Calculated properties

## TlLuPI, 2D slab
TPSS results
remark: doubtful
electron affinity (EA): 3.1 eV

## TlIn [R-3m], (11-20) surface, 8.7 Å film
DFT (PBE) results
nearest-neighbor distance averaged over all atoms: 3.290 Å
vertical distance between the film's topmost and bottommost nuclei: 6.911 Å
minimum atomic pair distance r_min: 3.154 Å

## fluorite-type TiH₂, neutral hydrogen-site vacancy, 48-atom host supercell
r2SCAN meta-GGA results
density of states within about 0.4 eV of the Fermi energy: 0.460 states/eV per atom

## pseudobrookite-type Ti₂MgO₅, (001) face, 15.0 Å thick
MACE-MPA-0 (machine-learned potential) results
surface energy γ: 1.1 J m⁻²

## Bi₂Pb₃Sb₄Te₁₂, 2D slab
PW91 results
electron affinity (EA): 4.4 eV

## InGa3Se4, sheet
DFT (PBEsol) results
formation enthalpy: -0.5 eV/atom

## Ga₂InB₃N₃P₃ [P31m]
r2SCAN meta-GGA results
bulk modulus K: 160 GPa

## Ga6Te3Se2S, sheet
HSE06 hybrid DFT results
remark: doubtful: it includes the strain energy of another functional's geometry
mixing energy relative to isostructural Ga₂TeSe and Ga₂TeS sheets: -1.906 meV/atom